Computed values

Q: What does r2SCAN+U give for KMnCl3·2H2O [P-1, triclinic]?
A: The Mn magnetic moment is 4.27 Bohr magnetons.

Q: What does r²SCAN give for InTiSc2 [Ama2, orthorhombic]?
A: The Ti magnetic moment is 1.46 Bohr magnetons and the In magnetic moment is -0.09 Bohr magnetons.